Formula  System  Functional  Remark  Surface segregation energy of an interstitial solute from bulk Mo onto the Mo fracture surface (< 0 when bound) [eV]
H at the Mo(110)/bilayer graphene coincidence interface  one solute atom per 1.12 nm², matched at 16:22 surface cells, rotated by 6.2°, graphene strained by -0.1% and -2.6%  r2SCAN+rVV10  not checked against measurements; an idealized interface, with no sites tried inside the graphene  -1.42